formula; system; functional; remark; core-level Pt 4f7/2 binding energy (from the Fermi level, calibrated to one measured line) [eV]; core-level Pt 4f7/2 binding-energy shift (relative to the substrate's own line) [eV]; initial-state part of the Pt 4f7/2 shift (relative to the substrate's own line) [eV]; final-state (screening) part of the Pt 4f7/2 shift (relative to the substrate's own line) [eV]
clean Pt(111) surface; "surface Pt atom (bonded to 9 Pt, and to Si of the adsorbate; 0.2 Å above the adsorbate-free surface's top heavy atom) beside the adsorbed product of the step SiCl4 → SiCl3* + Cl*, coverage 0.94 × 10¹⁴ cm⁻²"; r²SCAN ΔSCF on r²SCAN+rVV10 geometries; "its lab check passed, but had no case like this; the program warned about the relaxation's electronic state; the product may have lower forms"; 71.80; 0.74; 0.21; 0.53